At the r2SCAN with HSE06 band edges level, Cl_O in alpha-GaAsO4 (multiplicity 6, Wyckoff letter c, fractional position 0.1, 0.7, 0.79) shows an emission bandwidth at room temperature for hole capture by a center of charge -1 of 0.68 eV.